First-principles data

Rh2SbSe8 in P-1 / GGA-PBEsol (remark: doubtful: the cell and its end members may not have kept one structure) / formation energy referenced to the R$\bar{3}$ phases of Rh$_3$Se$_8$ and Sb$_3$Se$_8$ 28.07 meV per atom